DFT results

With HSE06, we obtain for Mo substituting for Al in double perovskite Sr2AlTaO6 (Fm-3m) (1 in 4) (remark: doubtful: it includes the strain energy of another functional's geometry) an energy of substitution of 4.22 eV.
Calculations on the neutral cobalt vacancy (V<sub>Co</sub>) (next to 12 Ni) in Co<sub>3</sub>Ni<sub>7</sub> intermetallic (C2/m, monoclinic) (30-atom simulation cell, Ni-rich chemical potentials) with MACE-MPA-0 (machine-learned potential) yield a ΔE<sub>f</sub> of 1.43 eV.
Calculations on the hafnium platinum germanide Hf<sub>2</sub>PtGe<sub>2</sub> (C2/m, monoclinic) with rev-vdW-DF2 yield a density of electronic states g(E) within roughly 0.4 eV on either side of the Fermi level of 0.426 states/eV per atom.
Calculations on a strontium substitutional on lanthanum (Sr<sub>La</sub>) in lanthanum bismuth telluride LaBiTe (Pnma, orthorhombic) (site fraction 1/8) with r²SCAN yield a calculated max. energy gap near E<sub>F</sub> of 0.554 eV and a calculated occupied-unoccupied gap of 0.000 eV.